First-principles data

Ca1 In1 Sr1 Te4 Y1 in #10 / HSE06 hybrid DFT / calculated direct band gap 1.67 eV
LiAl7 in P4/mmm / r2SCAN meta-GGA / spread of the SC gap Δ(k) over the FS (r2SCAN, incl. any SOC correction) 34 % / intrinsic coherence length ξ$_0$ (r²SCAN, SOC-corrected where applicable) 950 nm / λ⟨ω²⟩ (r2SCAN, with any SOC correction) 403 meV² / logarithmically averaged phonon energy ħω_log 26.1 meV
Mg2 P2 Zn1 in #156 / r2SCAN meta-GGA / d$_h$ 9.4 pC/N / algebraically smallest principal piezoelectric strain constant under a polar-axis field -7.6 pC/N / max. piezoelectric shear coefficient d$_{shear}$ 31.4 pC/N / maximum thickness-shear electromechanical coupling coefficient k² 12.0 %
Ag4 Cd1 Ge2 Mg1 Te8 in #81, temperature: 300 / r2SCAN meta-GGA / lattice thermal conductivity along the most conductive direction at 300 K (BTE, r2SCAN) 0.99 W/(m·K) / lattice contribution to the thermal conductivity at 300 K (directional average, single isotope per element, r2SCAN + BTE) 0.97 W/(m·K) / Γ$_{4ph}$/Γ$_{total}$ of heat-carrying phonons at 300 K (r2SCAN, BTE) 22.1 % / MFP below which phonons contribute 50% of κ$_{lat}$ at 300 K (r²SCAN, BTE) 71.3 nm / κ$_{ph}$,a (300 K, r2SCAN BTE) 0.99 W/(m·K) / r2SCAN lattice thermal conductivity κ$_L$ in the b direction at 300 K from the phonon Boltzmann equation 0.99 W/(m·K)
Al1 Co3 Cu4 O8 in #166 / r²SCAN+U / formation enthalpy -1.39 eV/atom
Ge1 Pd8 in #65 / r2SCAN meta-GGA / mass per unit volume 11.05 g cm⁻³ / energy relative to the most stable decomposition products 26 meV/atom / cohesion energy 4.25 eV/atom / density of states at the Fermi energy 1.03 per eV per atom
H2 Li2 Ni1 in #139 / a learned potential, on a structure that the potential relaxed and DFT didn't / MLIP-relaxed volume (no DFT relaxation) 8.39 Å3/atom / energy of formation ΔE$_f$ from a machine-learned interatomic potential at the geometry optimized with that potential rather than DFT -0.280 eV/atom / MLP-predicted formation energy with respect to competing phases for a structure relaxed by the MLP only, without DFT 102 meV/atom
Hg3 S6 Ta1 W2 in #38, gap: HSE06 / r²SCAN+rVV10, with independent particles / film thickness required to reach an optical density of 3 at 193 nm 54 nm / film n at 193 nm 2.04 / thin-film extinction coefficient (k) at λ = 193 nm 1.94